Crystal	Symmetry	Functional	Average Bader charge of Ta [e]	Average Bader charge of Mo [e]	Average Bader charge of Fe [e]
orthorhombic Ta$_{4}$MoFe$_{3}$	Pmmm	r²SCAN	0.75	-0.68	-0.78